| crystal | system | method | remark | result |
|---|---|---|---|---|
| In vacancy near the interface of In₀.₅Ga₀.₅As strained in-plane to the InP(001) lattice | 5.1 Å deep in In₀.₅Ga₀.₅As, measured from interface 1, 4-fold coordinated by As | HISS | one site in one model; the defect moves or rebonds away from this site; not converged with the cell's size; the same calculation in HSE06 missed its lab check | defect transition level (+3/+1) above E_V of In₀.₅Ga₀.₅As 0.23 eV; defect transition level (+1/-2) above E_V of In₀.₅Ga₀.₅As 0.61 eV |
| V_In defect in the interface region of Al₂O₃ on In₀.₅Ga₀.₅As(110) | 7.0 Å into In₀.₅Ga₀.₅As from interface 2, lower (110) face of In₀.₅Ga₀.₅As against Al₂O₃, site bonded to 4 As | HSE06 | one site in one model; one charge is only metastable; the defect moves or rebonds away from this site; this method missed its lab check | defect transition level (+2/+1) above E_V of In₀.₅Ga₀.₅As -0.25 eV; depth of the (+2/+1) level below the In₀.₅Ga₀.₅As conduction band minimum 0.77 eV; thermodynamic transition level ε(+2/+1) relative to the valence band maximum of amorphous Al₂O₃ 3.10 eV; conduction band minimum of amorphous Al₂O₃ minus the (+2/+1) charge transition level 2.34 eV; defect transition level (+1/0) above E_V of In₀.₅Ga₀.₅As 0.73 eV; depth of the (+1/0) level below the In₀.₅Ga₀.₅As conduction band minimum -0.21 eV |